DFT results

Formula  Space group  Case  Theory  Remark  Result
VTaC2  -  (100) film, about 13 Å thick, with Nb for the outermost V  HSE06  -  density of electronic states g(E) within roughly 0.2 eV on either side of the Fermi level 0.270 states/eV per atom
Pt2AgZn2  -  (100) film, about 7 Å thick (on the ordered crystal's own axes)  LDA  -  density of electronic states g(E) within roughly 0.2 eV on either side of the Fermi level 0.304 states/eV per atom
Au2YbSi2  #139  -  r2SCAN  doubtful  density of electronic states g(E) within roughly 0.2 eV on either side of the Fermi level 0.862 states/eV per atom
Au2ScMg  #225  (110) face, 14.0 Å film  r2SCAN  -  density of electronic states g(E) within roughly 0.2 eV on either side of the Fermi level 0.534 states/eV per atom
PbCuY  #186  (10-10) face, 7.9 Å film  HSE03  -  density of electronic states g(E) within roughly 0.2 eV on either side of the Fermi level 0.443 states/eV per atom
AgTi  -  (101) thin film, about 14 Å thick, with Cu for the outermost Ag  HSEsol  -  density of electronic states g(E) within roughly 0.2 eV on either side of the Fermi level 0.417 states/eV per atom
Mo2WNb3  #65  -  PBEsol  -  density of electronic states g(E) within roughly 0.2 eV on either side of the Fermi level 0.604 states/eV per atom; polycrystalline shear modulus in the Voigt-Reuss-Hill approximation 86.45 GPa; Young's modulus (Voigt–Reuss–Hill average) 231.3 GPa; Voigt-Reuss-Hill Poisson ratio ν_VRH 0.338; longitudinal sound velocity v_l (polycrystalline) 5.642 km/s; S-wave velocity of the polycrystalline material 2.793 km/s
CaGe3  #139  (101) face, 12.6 Å film  PBEsol  -  density of electronic states g(E) within roughly 0.2 eV on either side of the Fermi level 0.427 states/eV per atom
Al2CuCo  #225  (110) face, 8.2 Å film  r2SCAN  -  density of electronic states g(E) within roughly 0.2 eV on either side of the Fermi level 0.530 states/eV per atom
Al5Co2Ta  #139  -  PBEsol  -  density of electronic states g(E) within roughly 0.2 eV on either side of the Fermi level 0.210 states/eV per atom; polycrystalline shear modulus in the Voigt-Reuss-Hill approximation 109.2 GPa; Young's modulus (Voigt–Reuss–Hill average) 265.9 GPa; elastic stiffness c11 296.6 GPa; elastic stiffness c12 85.08 GPa; elastic stiffness c13 98.29 GPa
MoPt2-type Pt2W  -  (010) face, 3.9 Å film  r2SCAN+SOC  -  density of electronic states g(E) within roughly 0.2 eV on either side of the Fermi level 1.109 states/eV per atom
MoTa6  #148  (10-10) face, 10.5 Å film  mBEEF  -  density of electronic states g(E) within roughly 0.2 eV on either side of the Fermi level 1.155 states/eV per atom
Sn6PdPt2  #164  (10-10) face, 15.7 Å film  LDA  -  density of electronic states g(E) within roughly 0.2 eV on either side of the Fermi level 0.470 states/eV per atom
HgSn3SbAs  P21/m  (100) surface, 8.7 Å film  r2SCAN  -  density of electronic states g(E) within roughly 0.2 eV on either side of the Fermi level 0.342 states/eV per atom
Sn4InSr  #71  -  r2SCAN  -  density of electronic states g(E) within roughly 0.2 eV on either side of the Fermi level 0.383 states/eV per atom
CuSr2  #140  -  PBEsol  -  density of electronic states g(E) within roughly 0.2 eV on either side of the Fermi level 0.840 states/eV per atom
Al2Zn2Sr  #139  (100) face, 4.2 Å film  r2SCAN  doubtful  density of electronic states g(E) within roughly 0.2 eV on either side of the Fermi level 0.672 states/eV per atom
GaZn2Sc3  #164  -  LDA  -  density of electronic states g(E) within roughly 0.2 eV on either side of the Fermi level 0.821 states/eV per atom
AgAuSb  #216  (110) face, 4.5 Å film  optB86b-vdW  -  density of electronic states g(E) within roughly 0.2 eV on either side of the Fermi level 0.538 states/eV per atom
SnIn6Au2  #164  -  r2SCAN  -  density of electronic states g(E) within roughly 0.2 eV on either side of the Fermi level 0.321 states/eV per atom
TiLaGe  #129  -  PBEsol  -  density of electronic states g(E) within roughly 0.2 eV on either side of the Fermi level 1.273 states/eV per atom; degree of spin polarisation around E_F -2.29 %; largest single-site spin moment (m_max) 0.100 Bohr magnetons
NbHfN2  #57  (010) face, 10.5 Å film  r2SCAN  -  density of electronic states g(E) within roughly 0.2 eV on either side of the Fermi level 0.329 states/eV per atom
Rh2Sc7Se2  -  (010) thin film, about 14 Å thick (on the ordered crystal's own axes), with Ir for the outermost Rh  PBEsol  -  density of electronic states g(E) within roughly 0.2 eV on either side of the Fermi level 0.948 states/eV per atom
SnTiZr  #129  (100) face, 9.9 Å film  r2SCAN+SOC  -  density of electronic states g(E) within roughly 0.2 eV on either side of the Fermi level 1.241 states/eV per atom
Ga2InAu4  #166  (10-11) face, 7.3 Å film  r2SCAN  -  density of electronic states g(E) within roughly 0.2 eV on either side of the Fermi level 0.369 states/eV per atom
Al2Cu3NiHf2  #156  (11-20) face, 4.1 Å film  HSE06  -  density of electronic states g(E) within roughly 0.2 eV on either side of the Fermi level 0.484 states/eV per atom
Sr2P  R-3m  -  HSE06  -  density of electronic states g(E) within roughly 0.2 eV on either side of the Fermi level 0.382 states/eV per atom; mean carrier speed at the Fermi energy 4.569 10⁵ m/s
InCuPdHf  #216  (110) face, 9.1 Å film  r2SCAN  -  density of electronic states g(E) within roughly 0.2 eV on either side of the Fermi level 0.530 states/eV per atom
Pd12W  #204  (001) face, 7.3 Å film  HSE06  -  density of electronic states g(E) within roughly 0.2 eV on either side of the Fermi level 0.476 states/eV per atom
TaNbMoMn  P4mm  (110) surface, 13.2 Å film  WC  -  density of electronic states g(E) within roughly 0.2 eV on either side of the Fermi level 0.873 states/eV per atom
SnNbTi2  #63  (001) face, 4.7 Å film  MS-B86bl  doubtful: the cells may differ in a second way, such as a distortion that only some of them made, so their differences needn't come from the stated change  density of electronic states g(E) within roughly 0.2 eV on either side of the Fermi level 1.193 states/eV per atom
CuPt3Y2  #194  (10-10) face, 4.7 Å film  r2SCAN+SOC  -  density of electronic states g(E) within roughly 0.2 eV on either side of the Fermi level 0.636 states/eV per atom